Task: estimate the DFT-HSE06 result for H on the O site (next to 2 Cu) in orthorhombic strontium copper oxide (Sr$_{2}$CuO$_{3}$) [Immm] (H doping level: 16.7%).
Answer: density of electronic states g(E) within roughly 0.4 eV on either side of the Fermi level 0.152 states/eV per atom

Task: estimate the mBEEF result for a neutral vacant Al site in monoclinic Sr$_{2}$Au$_{2}$Al intermetallic [C2/m] (simulation box of 30 atoms).
Answer: density of electronic states g(E) within roughly 0.4 eV on either side of the Fermi level 0.599 states/eV per atom

Q: What does DFT-r2SCAN give for tetragonal LaPdIn$_{4}$Ga$_{2}$ intermetallic [P4/mmm]?
A: The density of electronic states g(E) within roughly 0.4 eV on either side of the Fermi level is 0.294 states/eV per atom.

Task: estimate the TASK result for Ni substituting for Rh (site 1 of 2) in Rh2CoAl4 [P4/mmm] (1 in 8).
Answer: density of electronic states g(E) within roughly 0.4 eV on either side of the Fermi level 0.324 states/eV per atom, spin polarization ratio near the Fermi energy 30.09 %, net spin magnetic moment per cell 3.434 Bohr magnetons and highest spin moment of any atom 1.063 Bohr magnetons

Q: What does DFT-PBEsol give for neutral antisite Zr on the Hf sublattice (next to 5 Hf, 4 Pd and 4 Zr) in tetragonal ordered Hf$_{1.5}$Zr$_{0.5}$Pd [P4mm] (simulation box of 24 atoms)?
A: The density of electronic states g(E) within roughly 0.4 eV on either side of the Fermi level is 0.665 states/eV per atom.

Q: What does r2SCAN+rVV10 give for the neutral O interstitial in cubic Ti$_{2}$FeIr intermetallic [Fm$\bar{3}$m] (simulation box of 32 atoms)?
A: The density of electronic states g(E) within roughly 0.4 eV on either side of the Fermi level is 0.523 states/eV per atom, the spin polarization ratio near the Fermi energy is 30.78 %, the net spin magnetic moment per cell is 7.418 Bohr magnetons and the highest spin moment of any atom is 1.990 Bohr magnetons.

Q: What does DFT-HSE06 give for TiTa2NbC4 [P4/mmm]?
A: The density of electronic states g(E) within roughly 0.4 eV on either side of the Fermi level is 0.261 states/eV per atom.

Q: What does DFT-r2SCAN give for Nb on the Hf site (site 1 of 3) in tetragonal Hf$_{5}$Rh$_{4}$Zn intermetallic [P4/mmm] (1 in every 20 substituted)?
A: The density of electronic states g(E) within roughly 0.4 eV on either side of the Fermi level is 0.715 states/eV per atom.

Q: What does DFT-r2SCAN give for In on the Ga site in cubic manganese gallium nitride (Mn$_{3}$GaN) [Pm$\bar{3}$m] (1 in every 7 substituted)?
A: The density of electronic states g(E) within roughly 0.4 eV on either side of the Fermi level is 0.724 states/eV per atom, the spin polarization ratio near the Fermi energy is -37.92 %, the net spin magnetic moment per cell is 59.06 Bohr magnetons and the highest spin moment of any atom is 2.902 Bohr magnetons.

Q: What does vdW-DF2 give for the neutral O interstitial in tetragonal molybdenum silicide (Mo$_{2}$Si) [I4/mcm] (simulation box of 24 atoms)?
A: The density of electronic states g(E) within roughly 0.4 eV on either side of the Fermi level is 0.671 states/eV per atom.

Q: What does DFT-r2SCAN give for hexagonal palladium boride (Pd$_{3}$B) [P6$_{3}$22]?
A: The density of electronic states g(E) within roughly 0.4 eV on either side of the Fermi level is 0.348 states/eV per atom, the shear modulus (VRH average) is 47.20 GPa, the polycrystalline Young's modulus (Hill) is 130.5 GPa, the elastic stiffness c11 is 248.1 GPa, the elastic stiffness c12 is 164.9 GPa and the elastic stiffness c13 is 154.1 GPa.

Task: estimate the rev-vdW-DF2 result for Al on the Si site (site 1 of 2) in trigonal C$_{5}$MoSi$_{2}$Ta$_{2}$ [P3m1] (1 in every 8 substituted).
Answer: density of electronic states g(E) within roughly 0.4 eV on either side of the Fermi level 0.401 states/eV per atom